Simulation summary

Within HSE06 hybrid DFT, rhombohedral MgSc2Au4In(11-20) surface (space group R-3m, No. 166) (11.7-Å-thick slab) is found to have a workfunction of 4.00 eV.
Within r2SCAN meta-GGA, a neutral Ag vacancy in MgAgCu2 (space group I-4m2) (32-atom cell) is found to have a D(E) averaged from about 0.4 eV below to about 0.4 eV above E_F of 0.281 states/eV per atom.